Simulation summary

W2Mo2Ru10AgIr in Imm2, no. 44 by r2SCAN+D3(BJ)-ATM → computed E_g 0.00 eV
WIrCo2, (010) surface slab, approximately 9 Å in thickness, {10-10}-oriented with respect to the parent hexagonal axes by SOGGA → computed E_g 0.00 eV